Computed values

Co2NiAl3 (P4/mmm, tetragonal) was studied in GGA-PBEsol, where its lowest zone-centre optic mode frequency (negative when imaginary) equals 161.7 1/cm.
Within GGA-PBEsol, KAgC2 (P4/mmm, tetragonal) is found to have a lowest zone-centre optic mode frequency (negative when imaginary) of 61.38 1/cm, a one-third of the trace of the high-frequency dielectric tensor of 3.519, a long-wavelength index of refraction (isotropic average) of 1.876 and a Δn (ne − no) of 0.527.
cadmium metasilicate (Ibam, orthorhombic) (lattice parameters set to ZnSiO3 values) was studied in GGA-PBEsol, where its lowest zone-centre optic mode frequency (negative when imaginary) equals -47.62 1/cm, its one-third of the trace of the high-frequency dielectric tensor equals 3.182 and its long-wavelength index of refraction (isotropic average) equals 1.784. As measured, unstrained CdSiO3 (orthorhombic) has a refractive index of 1.739 (at 589 nm).
ScTiZr6Cu4 (I4mm) (+2.4% biaxial strain in the (001) plane, other dimensions held) was studied in r2SCAN meta-GGA, where its lowest zone-centre optic mode frequency (negative when imaginary) equals 59.94 1/cm.
V3Se2 (I4/mmm, tetragonal) (lattice parameters set to V3Te2 values) was studied in HSE06+D3(BJ), where its lowest zone-centre optic mode frequency (negative when imaginary) equals -192.6 1/cm.
Within GGA-PBEsol, ordered In0.4Al0.6N (R-3m, rhombohedral) (uniaxial [11-20] strain of -1%) is found to have a lowest zone-centre optic mode frequency (negative when imaginary) of 88.91 1/cm, a κl,avg (300 K) of 11.86 W/m-K, a κph(300 K) perpendicular to the c axis of 13.45 W/m-K, a phonon thermal conductivity along the c-axis at room temperature of 8.679 W/m-K and a mean phonon thermal conductivity κph at room temperature, excluding phonon-isotope scattering of 11.87 W/m-K.
Within GGA-PBEsol, ZrPtSn (P-62m) is found to have a lowest zone-centre optic mode frequency (negative when imaginary) of -62.34 1/cm.
Within rigid-ion Morse (force field), BaZrSi2O7 (C2) is found to have a lowest zone-centre optic mode frequency (negative when imaginary) of 38.58 1/cm.
Within HSE06 hybrid DFT, MgYCo4 (F-43m, cubic) (remark: doubtful) is found to have a lowest zone-centre optic mode frequency (negative when imaginary) of 131.5 1/cm.
Within GGA-PBEsol, YAu (P63/mmc) is found to have a lowest zone-centre optic mode frequency (negative when imaginary) of 74.29 1/cm.
TeSe2 (C2/m, monoclinic) (+2% axial strain along [001] at fixed cross-section) was studied in rVV10, where its lowest zone-centre optic mode frequency (negative when imaginary) equals -74.23 1/cm.
Within r2SCAN meta-GGA, Na2TaBiO6 (R3, rhombohedral) (biaxially strained by +0.8% in the (10-10) plane) is found to have a lowest zone-centre optic mode frequency (negative when imaginary) of 71.24 1/cm, a one-third of the trace of the high-frequency dielectric tensor of 5.168 and a long-wavelength index of refraction (isotropic average) of 2.273.
Within GGA-PBEsol, RhSb (P63/mmc, hexagonal) is found to have a lowest zone-centre optic mode frequency (negative when imaginary) of 102.0 1/cm.
Sr3NF3 (P21/m, monoclinic) was studied in GGA-PBEsol, where its lowest zone-centre optic mode frequency (negative when imaginary) equals 57.64 1/cm, its one-third of the trace of the high-frequency dielectric tensor equals 3.484 and its long-wavelength index of refraction (isotropic average) equals 1.867.
Within HSE06 hybrid DFT, HfScIn (P4/nmm) is found to have a lowest zone-centre optic mode frequency (negative when imaginary) of 60.60 1/cm.
MgAlNS (P4/mmm) was studied in DFT-LDA, where its lowest zone-centre optic mode frequency (negative when imaginary) equals -280.1 1/cm.
ordered Sr0.75Ba0.25S (Pm-3m, cubic) was studied in SevenNet-l3i5+D3(BJ) (machine-learned potential), where its lowest zone-centre optic mode frequency (negative when imaginary) equals 62.12 1/cm.
B20 RuGe (P213) (+2% uniaxial strain along [111]) was studied in PET-OMat-S (machine-learned potential), where its lowest zone-centre optic mode frequency (negative when imaginary) equals 102.7 1/cm.
Fe3Si (Fm-3m) (-0.8% uniaxial strain along [001]) was studied in HISS (remark: doubtful), where its lowest zone-centre optic mode frequency (negative when imaginary) equals 128.9 1/cm.
Within MACE-MPA-0 (machine-learned potential), bismuth stannate (C2/m, monoclinic) is found to have a lowest zone-centre optic mode frequency (negative when imaginary) of 40.44 1/cm.
Pd2Ga3 (P-3m1, trigonal) was studied in HSE03, where its lowest zone-centre optic mode frequency (negative when imaginary) equals 96.36 1/cm.
Within GGA-PBEsol, Ti3Cu2Al3 (P3m1, trigonal) is found to have a lowest zone-centre optic mode frequency (negative when imaginary) of 98.67 1/cm.
titanium diselenide (P63mc, hexagonal) (+1.6% biaxial strain in (0001), no Poisson relaxation) was studied in HSE06+D3(BJ), where its lowest zone-centre optic mode frequency (negative when imaginary) equals 28.14 1/cm.
Within GGA-PBEsol, CaAg2Sn3 (P6/mmm, hexagonal) is found to have a lowest zone-centre optic mode frequency (negative when imaginary) of -34.96 1/cm.